Computed values

We ran optB88-vdW//rev-vdW-DF2 on the reaction Ru(Me-amd)2(CO)2* + O* → Ru(CH3NC(CH3)NCH2)(Me-amd)(CO)2* + OH* on Ru(10-11) (Me-amd: N,N'-dimethylacetamidinate) (remark: the same calculation in rev-vdW-DF2 missed its lab check; a lower path, on which other bonds change too, may exist) and found that its reaction barrier referenced to the separately adsorbed reactants is 1.42 eV.